Simulation summary

Within LDA, the (100) facet of PtTiSi<sub>2</sub> in Pmn2<sub>1</sub> (6.1 Å thick film) is found to have a density of states within about 0.2 eV of the Fermi energy of 0.628 states/eV per atom.
Within GGA-PBE, ordered Zr<sub>0.25</sub>Hf<sub>0.75</sub>O<sub>2</sub> in C2/m is found to have a formation enthalpy of -3.51 eV per atom.
Within LDA, Ga incorporated on the Ge sublattice (next to 3 Ge and 1 Sn) in SnGeSi in P3m1 (1 out of 8) is found to have a density of states within about 0.4 eV of the Fermi energy of 0.132 states/eV per atom.
Within GGA-PBEsol, the (100) surface of Ga3As2Sb in Imm2 (4.1 Å film) is found to have an average nearest-neighbor distance of 2.440 Å, a geometric slab thickness excluding atomic radii of 2.973 Å and a separation of the closest pair of atoms of 2.401 Å.
The (11-20) facet of HgCdSeTe in P3m1 (4.5 Å thick film) was studied in GGA-PBE (remark: doubtful: it includes the strain energy of another functional's geometry), where its specific surface energy equals 0.17 J/m2.
Within r²SCAN, a neutral Zn vacancy (site 2 of 3) in Zn<sub>5</sub>Cd in P-6m2 (24-atom simulation cell) is found to have an average outward breathing displacement of the defect's nearest neighbours of -0.076 Å and a maximum displacement of a host atom from its unrelaxed position of 0.261 Å.
Within r2SCAN+rVV10, a sheet of HfTiS2Se2 in Cm (2 layers) is found to have an IP of 5.90 eV.
A neutral Ru vacancy (site 1 of 3) in PtRu<sub>5</sub> in P-6m2 (Ru-rich chemical potentials, 24 atoms per supercell, biaxial ε<sub>∥</sub> = +1.5% in (0001)) was studied in GGA-PBEsol (remark: doubtful: it includes the strain energy of another functional's geometry), where its E<sub>form</sub> equals 2.96 eV.
Within GGA-PBEsol, a neutral Al-on-In antisite in ordered In<sub>0.25</sub>Al<sub>0.75</sub>N in Pm (32-atom supercell, referenced to the pure elements) (remark: doubtful: it includes the strain energy of another functional's geometry) is found to have an E<sub>form</sub> of -3.13 eV.
lithium chromium titanate in Imma was studied in GGA-PBEsol, where its unit-cell edge length a equals 5.781 Å, its b equals 5.904 Å and its c-axis lattice parameter equals 8.218 Å.
A neutral Si vacancy (site 2 of 5) in Si5C3 in Pm (32-atom cell) was studied in GGA-PBEsol, where its maximum displacement of a host atom from its unrelaxed position equals 0.494 Å.
Within PW91, TiTaSi<sub>2</sub> in Pmmm is found to have an atomic volume of 15.4 Å3/atom.
Within HSE06@PBE, HfZrO4 in Pmmn is found to have a calculated smallest direct gap of 6.286 eV.
Al substituting for C in Na2CO3 in C2/m (1 in 8) was studied in GGA-PBEsol, where its total spin magnetic moment of the cell equals 0.947 μB and its largest atomic spin magnetic moment equals 0.102 μB.
Within PBE+D3(BJ), Cd<sub>6</sub>S<sub>5</sub>Te in P3m1 is found to have a calculated HOMO-LUMO gap of 0.000 eV.
Within GGA-PBEsol, the (0001) facet of Ga<sub>3</sub>Y in P6<sub>3</sub>/mmc (6.8 Å thick film) is found to have an average nearest-neighbor distance of 2.783 Å, a geometric slab thickness excluding atomic radii of 4.579 Å and a separation of the closest pair of atoms of 2.640 Å.
A neutral Cr vacancy in spinel FeCr2S4 in Fd-3m (28-atom cell) was studied in HSE03, where its total spin magnetic moment of the cell equals 2 μB and its largest atomic spin magnetic moment equals 3.678 μB.
Within GGA-PBEsol, a (10-10) film of strontium (~11 Å thick) is found to have a WF of 2.57 eV.
Within HSE, Al<sub>3</sub>B<sub>5</sub>N<sub>8</sub> in Cm is found to have a calculated largest gap near E<sub>F</sub> of 4.431 eV and a calculated HOMO-LUMO gap of 4.431 eV.
Within PBE0, zinc-blende cadmium oxide is found to have a calculated VBM–CBM gap of 1.69 eV. As measured, CdO (Fm-3m) has an optical gap of 2.5 eV (direct).
A (10-10) film of Zn<sub>3</sub>Cd<sub>2</sub>MgO<sub>6</sub> (thickness ≈ 10 Å, indexed as {11-20} in the underlying hexagonal cell, Ge substituted for the outermost Cd) was studied in GGA-PBE, where its IP equals 5.63 eV.
Within PET-OMAD-S (machine-learned potential), BaClBr in P4/nmm is found to have an atomic volume of 31.0 Å3/atom.
Within PET-OMAD-S (machine-learned potential), a neutral Ag vacancy in InAgAu<sub>3</sub> in P3m1 (30-atom supercell, referenced to the pure elements) is found to have an E<sub>form</sub> of 0.73 eV.
The (110) surface of WNi in P4/mmm (11.3 Å film) was studied in PW91, where its WF equals 3.92 eV.
Within GGA-PBE, RuO2 in P42/mnm is found to have a density of states within about 0.4 eV of the Fermi energy of 0.632 states/eV per atom.
Within revPBE, the (100) facet of Al<sub>2</sub>GaLi<sub>3</sub>O<sub>6</sub> in C2/m (13.0 Å thick film) (remark: doubtful: it includes the strain energy of another functional's geometry) is found to have a specific surface energy of 1.87 J/m2.
The (010) facet of KSb in P2<sub>1</sub>/c (17.7 Å thick film) was studied in PET-OMat-S (machine-learned potential), where its specific surface energy equals 0.24 J/m2.
Within rev-vdW-DF2, a sheet of Sn2Pt2Se7S (remark: doubtful) is found to have an IP of 5.76 eV.
Within GGA-PBEsol, the (110) facet of full-Heusler SnCo<sub>2</sub>V (4.3 Å thick film) (remark: doubtful: it includes the strain energy of another functional's geometry) is found to have a specific surface energy of 1.85 J/m2.
Within GGA-PBE, the (110) surface of half-Heusler NiMnSb in F-43m (4.2 Å film) is found to have a density of states within about 0.2 eV of the Fermi energy of 0.663 states/eV per atom, a spin polarization near E<sub>F</sub> of 63.76 % and a largest atomic spin magnetic moment of 3.799 μB.
A sheet of indium monosulfide was studied in GGA-PBEsol, where its electron affinity (EA) equals 4.76 eV.
ordered CdS<sub>0.5</sub>Se<sub>0.5</sub> in Pmn2<sub>1</sub> was studied in PET-OMAD-S (machine-learned potential), where its bulk modulus B<sub>0</sub> equals 55 GPa.